Simulation summary

reaction N2* → 2 N* on Al-terminated γ-TiAl(110) by optB88-vdW//rev-vdW-DF2 (remark: the same calculation in rev-vdW-DF2 missed its lab check) => intrinsic activation energy of the surface step, from the adsorbed reactant 0.27 eV, saddle-point energy with respect to the gaseous reactant -1.01 eV
gas-phase dissociative electron attachment e⁻ + dioxane → C4H7O2⁻ (SMILES [CH]1COCCO1) + H, parent molecule: 1,4-dioxane by r²SCAN-D4//ωB97X-D3(BJ) (remark: not checked against measurements) => 0 K thermochemical threshold energy 3.67 eV
zinc-blende boron phosphide, Si_i, 1E20 defects/cc, defect charge +2, free-carrier scattering off by PBEsol (partly with r²SCAN force constants) + T-matrix and Boltzmann transport (remark: the same calculation in r2SCAN missed its lab check on dopants that give free carriers; from a small supercell, whose images affect the defect strongly; the force constants are rough) => mean defect-induced phonon scattering rate at 1.5 THz 0.12 ns⁻¹, mean defect-induced phonon scattering rate at 2 THz 0.39 ns⁻¹, mean defect-induced phonon scattering rate at 3 THz 2.5 ns⁻¹, mean defect-induced phonon scattering rate at 4 THz 12 ns⁻¹, mean defect-induced phonon scattering rate at 6 THz 200 ns⁻¹, mean defect-induced phonon scattering rate at 8 THz 150 ns⁻¹
aqueous cleavage of the Si-Si bond of SiH3-SiH3 (a cluster model of silicon) by water (helped by F⁻), 3 extra explicit H2O, [etchant] = 1 M, direct route, no adduct by ωB97M-V/SMD//B3LYP-D4 (remark: this method missed its lab check; rough, as its top isn't a saddle) => gas-phase electronic energy component of the Gibbs free energy of activation at 25 °C 80.9 kJ/mol, continuum solvation term of the activation Gibbs energy ΔG‡ at 25 °C -12.6 kJ/mol, zero-point energy contribution to the Gibbs free energy of activation at 25 °C -5.6 kJ/mol, thermal enthalpy contribution to ΔG‡ at 25 °C 4.3 kJ/mol, entropy term (-TΔS) of the free energy barrier at 25 °C 35.3 kJ/mol
O-site N in amorphous In-Zn mixed oxide ([In]:[Zn] = 2:1), at an O site with original In–O bond lengths of 2.10, 2.18, 2.26 and 2.26 Å by DFT (r2SCAN) (remark: a learned potential made the glass; not checked against measurements, and a related check on crystals missed; a single hole may be bound too weakly; one site in one model) => transition level ε(+/0) measured down from the CBM -0.28 eV, transition level ε(0/-) measured down from the CBM 0.13 eV, transition level ε(+/0) measured from the VBM 1.17 eV, transition level ε(0/-) measured from the VBM 0.75 eV
N DB with three Ga back bonds near the Al2O3/(0001) Al0.25Ga0.75N interface, 1.2 Å from the Al2O3/N-face Al0.25Ga0.75N(000-1) interface (interface 2), on the Al0.25Ga0.75N side by hybrid DFT (HSE06) (remark: one site in one model; this method failed its lab check on Si and SiC) => defect level above the Al0.25Ga0.75N VBM for a change of charge from 0 to -1 with atoms frozen in the initial-state geometry 2.37 eV, structural relaxation energy after vertical charging, q = 0 to q = -1 0.84 eV, defect level above the Al0.25Ga0.75N VBM for a change of charge from -1 to 0 with atoms frozen in the initial-state geometry 0.73 eV, structural relaxation energy after vertical charging, q = -1 to q = 0 0.79 eV, configuration-coordinate difference ΔQ between the 0 and -1 charge states 2.0 amu^½ Å
wet-etch step in which aqueous HF2⁻ breaks the Si-H bond of the silicon model cluster Si(SiH3)F2-H, plus 3 explicit H2O, etchant conc. 1 M, proceeding associatively by ωB97M-V/SMD//B3LYP-D4 (remark: this method missed its lab check) => relative Gibbs energy of the post-reaction complex (25 °C, separated reactants as zero) -119.1 kJ/mol
the reaction BN* → B* + N* on Si-terminated NbSi2(10-12) by optB88-vdW//rev-vdW-DF2 (remark: not checked against measurements; the surface itself rearranges) => energy of reaction with all species adsorbed separately -0.15 eV
Li2Si (R-3m), DFT-r2SCAN optimised crystal structure by hybrid DFT (HSE06) => Fermi velocity averaged over the Fermi surface 9.03 ×10⁵ m/s
amorphous Na2Si2O5 by DD-PBE0 on r²SCAN+rVV10 cells (remark: a learned potential made the glass) => calculated E_gap with localized tail states counted 8.00 eV
Mo(111): N2* → 2 N* by rev-vdW-DF2 (remark: not checked against measurements) => energy of reaction with all species adsorbed separately -1.75 eV
polar orthorhombic (Pca21) ZrO2 with Ti on 6.25% of the cation sites, (001) film at 0% biaxial strain, one quasi-random Zr30Ti2O64 cell, lowest unconstrained path found for polarization reversal in 32 formula units by HSE06 on r²SCAN+rVV10 geometries => calculated bandgap (at the transition state) 4.99 eV
amorphous Ga2O3, H atom (neighbours Ga at 1.64 Å (which has 4 O), Ga at 1.65 Å (4 O); nearest O at 2.19 and 2.21 Å) at interstitial H (charge -1; as H on metal; nearest metals Ga at 1.6 Å, Ga at 1.7 Å, Ga at 2.5 Å, Ga at 2.6 Å and Ga at 3.2 Å) by DFT (r2SCAN) (remark: such values missed their lab check, which had only other elements; a learned potential made the glass; usually not the lowest form at this charge) => C_Q(²H) 0.105 MHz, η (EFG) 0.05
O-site Cl in amorphous Ga-Zn mixed oxide ([Ga]:[Zn] = 1:1), O position with first-shell Ga at 1.83, 1.88 Å and Zn at 1.99 Å in the undefected host, EF at the CB minimum, (1/2)Cl2 and (1/2)O2 as energy references by DFT (r2SCAN) (remark: a learned potential made the glass; not checked against measurements; one site in one model) => E_f (q = -1) 2.83 eV
SrSnO3 (perovskite), (001) thin film at a biaxial misfit strain of +3%, Pnma symmetry by DFT-PBEsol (remark: not checked against measurements) => min. optical phonon freq. at Γ (20 atoms/cell, no NAC) 82 cm⁻¹, highest zone-centre optical phonon frequency in the 20-atom cell without LO-TO splitting 681 cm⁻¹
outward O diffusion at Rh(111), O areal density 1.8 nm⁻², from the energetically preferred site 2.15–4.3 Å below the surface to that in the top 2.15 Å by RPBE + harmonic transition-state theory on rescaled rev-vdW-DF2 geometries and vibrations => decimal logarithm of the rate constant k in reciprocal seconds at 200 °C -4.2, decimal logarithm of the rate constant k in reciprocal seconds at 300 °C -1.1, decimal logarithm of the rate constant k in reciprocal seconds at 400 °C 1.0
the gas-phase dissociation SiMe3⁻ → SiMe2 + CH3⁻ by ωB97M-V//ωB97X-D3(BJ) (remark: not checked against measurements) => dissociation energy D_0 3.45 eV
bixbyite-type In2O3(111) prehydroxylated with 3.4 OH/nm² in bridge sites, after uptake of 2.3 HF/nm², removal of one surface atom as InF3(g), periodic surface cell, 1.78 nm² in area by r²SCAN+rVV10 (remark: not checked against measurements; a rebuilt layer, which a real surface needn't reach; an upper bound) => minimum removal energy over the sites sampled, any ligands coming from the surface 7.04 eV
α-Ti (P63/mmc), Zr on Ti's site by DFT-PBEsol (remark: this method missed its lab check) => relaxation volume 5.8 Å³, formation energy sensitivity to equibiaxial tensile strain in the (001) plane, ∂E_form/∂ε -51 meV/%, slope of defect formation energy vs. axial tensile strain, uniaxial stress in the [100] direction -15 meV/%
wurtzite ZnO with Li on 4.17% of the cation sites and In on 4.17% of the cation sites, stress-free, one quasi-random Zn44Li2In2O48 cell, single domain by DFT (LDA) (remark: not checked against measurements) => e33 1.39 C/m², e31 -0.70 C/m², e15 -0.54 C/m², e31,eff of a substrate-clamped thin film -1.44 C/m²
zinc-blende SiGe (F-43m), vacancy of Ge next to interstitial F, an ordered alloy, net spin 0 μB at charge +1 and 1 μB at charge 0 by DD-r²SCAN + one-dimensional multiphonon theory with HSE06 coupling (remark: the same atoms are lower as another defect; one charge is never the lowest (negative U); such values missed their lab check badly, and real capture can be far faster) => hole-capture cross section of the 0 charge state at 300 K, direct multiphonon process 1.9e-14 cm²
Si adatom on the Ca-terminated (010) surface of CrB-type CaSi, ideal bulk truncation, energetically most favorable termination by RPBE + transition-state theory with r²SCAN vibrations (remark: the same calculation in r2SCAN missed its lab check on pure metals' adatoms) => base-10 logarithm of the defect diffusion coefficient (cm²/s) across [001] at 300 °C -14.4, lg(δD) for surface mass transport, δD in cm³/s, T = 100 °C, across [001], stoichiometric crystal -33.1, lg(δD) for surface mass transport, δD in cm³/s, T = 300 °C, across [001], stoichiometric crystal -24.7, lg(δD) for surface mass transport, δD in cm³/s, T = 400 °C, across [001], stoichiometric crystal -22.3
reaction Mo(N(CH3)2)2* + H* → Mo(N(CH3)2)* + HN(CH3)2* on Si-terminated tetragonal MoSi2(112) by harmonic transition-state theory on RPBE//rev-vdW-DF2 => log10 of the forward rate constant in site⁻¹ s⁻¹ at 200 °C and unit coverages -6.2, log10 of the forward rate constant in site⁻¹ s⁻¹ at 300 °C and unit coverages -2.9, log10 of the forward rate constant in site⁻¹ s⁻¹ at 400 °C and unit coverages -0.5, log10 of the reverse rate constant in s⁻¹ at 300 °C, per site at unit coverages 1.8
aluminum-doped HfO2 in the polar Pca2_1 phase, Al on 12.5% of cation sites with compensating V_O on 3.12% of O sites, no applied stress, one quasirandom Hf28Al4O62 supercell, single-domain homogeneous reversal, Pbcm-mediated, O crossing from one side of the cation planes to the other by DFT (r2SCAN) (remark: not checked against measurements; a more distorted form of the stress-free polar phase is lower) => ferroelectric switching barrier 197.0 meV per formula unit, energy offset of the reversed-polarization state from the starting state, without dopant migration 21.0 meV per formula unit, spontaneous polarisation along c, taken as half the switched charge 85.8 μC cm⁻²
tantalum carbide (TaC) (Fm-3m), cleavage on the (100) plane, cleaved between atomic layers 2.23 Å apart, each surface terminated by both Ta and C by DFT (r2SCAN) => number of broken bonds per unit area 20.1 per nm², longitudinal modulus along the plane normal 787 GPa
amorphous Al2O3 with a surface OH density of 7.2 nm⁻², surface Al atom (bonded to 5 O, and to O of the adsorbate; 2.0 Å below the adsorbate-free surface's top heavy atom) beside intact adsorbed BuOH, at a coverage of 0.90/nm² by r²SCAN ΔSCF on r²SCAN+rVV10 geometries (remark: one small patch, and a learned potential made the glass; the surface is metastable, as it has a lower form; its calibration, in a metal, may not carry over) => Al 2p3/2 core-level binding energy (CLBE, from the surface's pre-adsorption vacuum level, aligned to one measured peak) 79.97 eV
wurtzite ZnO with 4.17% Na and 4.17% Y on the cation sublattice, fully relaxed, single Zn44Na2Y2O48 SQS by r²SCAN+rVV10 (remark: not checked against measurements) => kt2 (electromechanical coupling) 12.7 %
SnCl4 adsorbate on a clean NiAl(110) substrate, coverage 1.08 per nm², reacted: split into SnCl3 (on Al and Ni) and Cl (on Al and Ni), 1 Sn-Cl bond opened by rev-vdW-DF2 (remark: the same calculation in r2SCAN+rVV10 missed its lab check; other products may be lower) => ΔE_ads, reactive, from the gas phase (exothermic < 0) -3.46 eV
tricarbonyl(2,3-dimethylbutadiene)ruthenium adsorbed on bare W(110), molecular adsorption, coverage 0.88 nm⁻² by r²SCAN+rVV10 (remark: this method missed its lab check; at best metastable, as a reacted form is lower in r2SCAN+rVV10) => adsorption energy E_ads (negative = exothermic) -5.74 eV
the aqueous conversion of [In(C4H4NO2)(H2O)5]²⁺ (octahedral, singlet, ligand bound by 1 amide N) to [In(C4H4NO2)(H2O)6]²⁺ (pentagonal bipyramidal, singlet, ligand bound by 1 amide N), balanced by liquid water; ligand, in any protonation state: succinimidate by ωB97M-V/SMD//B3LYP-D4 with no outer waters (remark: not checked against measurements) => standard Gibbs energy change (ΔG°, 25 °C) 20.9 kJ/mol
TiSi2 (Fddd), dissolved Zn, rich limits set by the pure elements or spontaneous vacancies, ignoring other compounds by PBEsol on r²SCAN geometries (remark: the same calculation in r2SCAN missed its lab check) => Ti-rich equilibrium activation enthalpy of diffusion via V_Si, with its most stable site as the zero of energy 2.61 eV, equilibrium activation energy for diffusion by the Si vacancy mechanism, relative to its most stable site (Si-rich limit) 3.61 eV
Ti2CN (I41/amd), Si on C's site, an ordered alloy by PBEsol on r²SCAN geometries (remark: not checked against measurements) => dissolution energy of Si with bulk Si and diamond as reference states 4.19 eV